{"compound": "NaCuSe", "space_group": "P63/mmc", "method": "PET-OMat-S (machine-learned potential)", "shear modulus (Hill average) [GPa]": 19.66, "Young's modulus (Hill average) [GPa]": 50.22, "elastic constant C11 [GPa]": 113.8, "elastic constant C12 [GPa]": 51.18, "elastic constant C13 [GPa]": 13.77, "elastic constant C33 [GPa]": 32.81}
{"compound": "ScInY2N4", "space_group": "C2/m", "method": "PET-OMat-S+D3(BJ) (machine-learned potential)", "shear modulus (Hill average) [GPa]": 106.1, "Young's modulus (Hill average) [GPa]": 263.0, "Poisson's ratio (Hill average)": 0.239, "longitudinal speed of sound in a polycrystal [km/s]": 7.066, "transverse speed of sound in a polycrystal [km/s]": 4.136, "elastic Debye temperature [K]": 578.1}
{"compound": "SrCuPF", "space_group": "P4/nmm", "method": "PET-MAD-S 1.6 (machine-learned potential)", "shear modulus (Hill average) [GPa]": 33.74, "Young's modulus (Hill average) [GPa]": 87.97, "elastic constant C11 [GPa]": 126.0, "elastic constant C12 [GPa]": 44.03, "elastic constant C13 [GPa]": 59.76, "elastic constant C33 [GPa]": 94.66}
{"compound": "Ta2MoCu6Al3", "space_group": "Cmmm", "method": "MACE-MPA-0 (machine-learned potential)", "shear modulus (Hill average) [GPa]": 58.48, "Young's modulus (Hill average) [GPa]": 156.4, "highest zone-centre vibration of the computed cell [cm⁻¹]": 309.1, "energy of mixing from TaCu2Al and MoCu2Al in the P4/mmm structure [meV/atom]": -21.55, "Poisson's ratio (Hill average)": 0.338, "longitudinal speed of sound in a polycrystal [km/s]": 5.037}
{"compound": "Cd4HgSTe4", "space_group": "R3m", "method": "PET-OMAD-S (machine-learned potential)", "shear modulus (Hill average) [GPa]": 13.58, "Young's modulus (Hill average) [GPa]": 36.82, "elastic constant C11 [GPa]": 64.17, "elastic constant C12 [GPa]": 32.37, "elastic constant C13 [GPa]": 29.66, "elastic constant C33 [GPa]": 72.21}
{"compound": "HfZr2WN4", "space_group": "Pmm2", "method": "SevenNet-0 (machine-learned potential)", "shear modulus (Hill average) [GPa]": 90.36, "Young's modulus (Hill average) [GPa]": 243.5, "Poisson's ratio (Hill average)": 0.347, "longitudinal speed of sound in a polycrystal [km/s]": 5.980, "transverse speed of sound in a polycrystal [km/s]": 2.891, "elastic Debye temperature [K]": 428.1}
{"compound": "LaHf2Zn", "space_group": "P4/mmm", "method": "SevenNet-l3i5 (machine-learned potential)", "shear modulus (Hill average) [GPa]": 20.95, "Young's modulus (Hill average) [GPa]": 57.64, "elastic constant C11 [GPa]": 91.59, "elastic constant C12 [GPa]": 59.77, "elastic constant C13 [GPa]": 74.28, "elastic constant C33 [GPa]": 113.3}
{"compound": "Ni3InAl2", "space_group": "P4/mmm", "method": "PET-OMat-S (machine-learned potential)", "shear modulus (Hill average) [GPa]": 62.59, "Young's modulus (Hill average) [GPa]": 163.1, "elastic constant C11 [GPa]": 186.2, "elastic constant C12 [GPa]": 125.2, "elastic constant C13 [GPa]": 102.0, "elastic constant C33 [GPa]": 213.2}
{"compound": "GaAl3N3P", "space_group": "Amm2", "method": "DFT (PBEsol)", "shear modulus (Hill average) [GPa]": 80.86, "Young's modulus (Hill average) [GPa]": 205.5, "Poisson's ratio (Hill average)": 0.271, "Vickers hardness (empirical estimate) [GPa]": 12.21, "longitudinal speed of sound in a polycrystal [km/s]": 8.407, "transverse speed of sound in a polycrystal [km/s]": 4.712}
{"compound": "SrNiLiGa", "space_group": "R3m", "method": "MACE-MPA-0 (machine-learned potential)", "shear modulus (Hill average) [GPa]": 18.28, "Young's modulus (Hill average) [GPa]": 47.46, "elastic constant C11 [GPa]": 87.39, "elastic constant C12 [GPa]": 39.22, "elastic constant C13 [GPa]": 16.44, "elastic constant C33 [GPa]": 53.21}
{"compound": "Cs2TlInCl4", "space_group": "P2/m", "method": "DFT (PBEsol)", "shear modulus (Hill average) [GPa]": 6.77, "Young's modulus (Hill average) [GPa]": 18.13, "Poisson's ratio (Hill average)": 0.339, "longitudinal speed of sound in a polycrystal [km/s]": 2.573, "transverse speed of sound in a polycrystal [km/s]": 1.268}
{"compound": "ZrRhCoAl", "space_group": "F-43m", "method": "PET-OMat-S (machine-learned potential)", "remark": "not the ground state", "shear modulus (Hill average) [GPa]": 55.84, "Young's modulus (Hill average) [GPa]": 150.4, "elastic constant C11 [GPa]": 214.3, "elastic constant C12 [GPa]": 138.4, "elastic constant C44 [GPa]": 72.34, "Poisson's ratio (Hill average)": 0.347}
{"compound": "MgHg4SeTe4", "space_group": "Imm2", "method": "DFT (PBEsol)", "shear modulus (Hill average) [GPa]": 13.04, "Young's modulus (Hill average) [GPa]": 35.46, "Poisson's ratio (Hill average)": 0.359, "longitudinal speed of sound in a polycrystal [km/s]": 2.893, "transverse speed of sound in a polycrystal [km/s]": 1.355, "elastic Debye temperature [K]": 141.4}
{"compound": "Cs2ZnGeCl6", "space_group": "Fm-3m", "method": "PET-OMAD-S (machine-learned potential)", "shear modulus (Hill average) [GPa]": 17.38, "Young's modulus (Hill average) [GPa]": 44.60, "Poisson's ratio (Hill average)": 0.283, "longitudinal speed of sound in a polycrystal [km/s]": 3.840, "transverse speed of sound in a polycrystal [km/s]": 2.113, "elastic Debye temperature [K]": 235.8}
{"compound": "Mg3Y3ZnSi2", "space_group": "P-62m", "method": "PET-OMat-S (machine-learned potential)", "shear modulus (Hill average) [GPa]": 44.19, "Young's modulus (Hill average) [GPa]": 108.9, "elastic constant C11 [GPa]": 117.2, "elastic constant C12 [GPa]": 29.95, "elastic constant C13 [GPa]": 53.91, "elastic constant C33 [GPa]": 100.3}
{"compound": "Ra4TeSeF4", "space_group": "Cmmm", "method": "PET-MAD-S 1.6 (machine-learned potential)", "shear modulus (Hill average) [GPa]": 6.49, "Young's modulus (Hill average) [GPa]": 18.15, "highest zone-centre vibration of the computed cell [cm⁻¹]": 232.1, "energy of mixing from Ra2TeF2 and Ra2SeF2 in the I4/mmm structure [meV/atom]": 8.800, "Poisson's ratio (Hill average)": 0.397, "longitudinal speed of sound in a polycrystal [km/s]": 2.380}
{"compound": "KCdI2Br", "space_group": "P4/mmm", "method": "PET-MAD-S 1.6 (machine-learned potential)", "shear modulus (Hill average) [GPa]": 10.92, "Young's modulus (Hill average) [GPa]": 28.31, "elastic constant C11 [GPa]": 40.46, "elastic constant C12 [GPa]": 14.12, "elastic constant C13 [GPa]": 13.46, "elastic constant C33 [GPa]": 45.70}
{"compound": "Cs2Ba2AsSb", "space_group": "P4mm", "method": "PET-OMAD-S (machine-learned potential)", "shear modulus (Hill average) [GPa]": 3.71, "Young's modulus (Hill average) [GPa]": 10.20, "elastic constant C11 [GPa]": 23.83, "elastic constant C12 [GPa]": 3.43, "elastic constant C13 [GPa]": 10.90, "elastic constant C33 [GPa]": 23.92}
{"compound": "LiSnP", "space_group": "P3m1", "method": "rev-vdW-DF2", "shear modulus (Hill average) [GPa]": 14.50, "Young's modulus (Hill average) [GPa]": 37.30, "elastic constant C11 [GPa]": 82.34, "elastic constant C12 [GPa]": 23.15, "elastic constant C13 [GPa]": 11.33}
{"compound": "PbHgBr2I2", "space_group": "C2/m", "method": "DFT-LDA", "shear modulus (Hill average) [GPa]": 6.52, "Young's modulus (Hill average) [GPa]": 17.59, "Poisson's ratio (Hill average)": 0.348}
{"compound": "In2Ga2P3Sb", "space_group": "Cmm2", "method": "DFT-LDA", "shear modulus (Hill average) [GPa]": 35.76, "Young's modulus (Hill average) [GPa]": 91.89, "Poisson's ratio (Hill average)": 0.285, "Vickers hardness (empirical estimate) [GPa]": 5.400, "longitudinal speed of sound in a polycrystal [km/s]": 4.861, "transverse speed of sound in a polycrystal [km/s]": 2.666}
{"compound": "TaRh2Ga", "space_group": "P4/mmm", "method": "PET-MAD-S 1.6 (machine-learned potential)", "shear modulus (Hill average) [GPa]": 91.90, "Young's modulus (Hill average) [GPa]": 240.0, "elastic constant C11 [GPa]": 339.7, "elastic constant C12 [GPa]": 113.8, "elastic constant C13 [GPa]": 157.7, "elastic constant C33 [GPa]": 313.9}
{"compound": "SiGe4C", "space_group": "Cm", "method": "SevenNet-l3i5 (machine-learned potential)", "remark": "doubtful: it relaxed to a cell whose proportions differ from the given one's by over 8%", "shear modulus (Hill average) [GPa]": 24.95, "Young's modulus (Hill average) [GPa]": 66.74, "highest zone-centre vibration of the computed cell [cm⁻¹]": 515.3, "energy of mixing from Si5C and Ge5C in the Imm2 structure [meV/atom]": 46.39, "Poisson's ratio (Hill average)": 0.337, "Vickers hardness (empirical estimate) [GPa]": 3.768}
{"compound": "Cd4ZnS5", "space_group": "I-4m2", "method": "PET-OMat-S+D3(BJ) (machine-learned potential)", "shear modulus (Hill average) [GPa]": 18.22, "Young's modulus (Hill average) [GPa]": 49.78, "elastic constant C11 [GPa]": 91.56, "elastic constant C12 [GPa]": 37.10, "elastic constant C13 [GPa]": 55.39, "elastic constant C33 [GPa]": 77.17}
{"compound": "Cd2SeTe", "space_group": "P3m1", "method": "DFT (PBEsol)", "shear modulus (Hill average) [GPa]": 14.10, "Young's modulus (Hill average) [GPa]": 38.38, "elastic constant C11 [GPa]": 65.82, "elastic constant C12 [GPa]": 38.20, "elastic constant C13 [GPa]": 32.34}
{"compound": "ZnGeN2", "space_group": "I-42d", "method": "PET-MAD-S 1.6 (machine-learned potential)", "shear modulus (Hill average) [GPa]": 102.0, "Young's modulus (Hill average) [GPa]": 257.3, "elastic constant C11 [GPa]": 259.7, "elastic constant C12 [GPa]": 134.8, "elastic constant C13 [GPa]": 142.7, "elastic constant C33 [GPa]": 254.7}
{"compound": "MgHfPtPd", "space_group": "F-43m", "method": "SevenNet-l3i5 (machine-learned potential)", "shear modulus (Hill average) [GPa]": 25.04, "Young's modulus (Hill average) [GPa]": 71.01, "elastic constant C11 [GPa]": 157.3, "elastic constant C12 [GPa]": 138.2, "elastic constant C44 [GPa]": 46.63, "Poisson's ratio (Hill average)": 0.418}
{"compound": "CdGa4Sb4Te", "space_group": "R3m", "method": "PET-OMAD-S (machine-learned potential)", "shear modulus (Hill average) [GPa]": 23.29, "Young's modulus (Hill average) [GPa]": 59.77, "elastic constant C11 [GPa]": 80.71, "elastic constant C12 [GPa]": 29.61, "elastic constant C13 [GPa]": 25.68, "elastic constant C33 [GPa]": 90.00}
{"compound": "K3Ag3Sb2", "space_group": "R-3m", "method": "DFT (PBEsol)", "shear modulus (Hill average) [GPa]": 11.04, "Young's modulus (Hill average) [GPa]": 28.41, "elastic constant C11 [GPa]": 39.87, "elastic constant C12 [GPa]": 12.91, "elastic constant C13 [GPa]": 13.28}
{"compound": "Ca6Se5", "space_group": "C2/m", "method": "DFT (PBEsol)", "shear modulus (Hill average) [GPa]": 29.56, "Young's modulus (Hill average) [GPa]": 72.51, "highest zone-centre vibration of the computed cell [cm⁻¹]": 243.5, "Poisson's ratio (Hill average)": 0.226, "longitudinal speed of sound in a polycrystal [km/s]": 4.859, "transverse speed of sound in a polycrystal [km/s]": 2.890}
{"compound": "Y3ZnAlIn", "space_group": "I4/mmm", "method": "PET-OMat-S (machine-learned potential)", "shear modulus (Hill average) [GPa]": 30.76, "Young's modulus (Hill average) [GPa]": 78.88, "highest zone-centre vibration of the computed cell [cm⁻¹]": 227.6, "energy of mixing from Y3ZnAl2 and Y3ZnIn2 in the P4/mmm structure [meV/atom]": 11.88, "Poisson's ratio (Hill average)": 0.282, "longitudinal speed of sound in a polycrystal [km/s]": 4.338}
{"compound": "Ni4In5Sn3", "space_group": "P-43m", "method": "DFT-LDA", "shear modulus (Hill average) [GPa]": 44.26, "Young's modulus (Hill average) [GPa]": 116.4, "highest zone-centre vibration of the computed cell [cm⁻¹]": 210.3, "Poisson's ratio (Hill average)": 0.315, "longitudinal speed of sound in a polycrystal [km/s]": 4.366, "transverse speed of sound in a polycrystal [km/s]": 2.267}